Simulation summary

Cs₄Cl₃Br [I4/mmm], neutral Cs vacancy (next to 2 Br and 4 Cl), calculated in a cell of 32 atoms by GGA-PBEsol → net spin moment of the cell 1 μB, largest spin moment on one atom 0.181 μB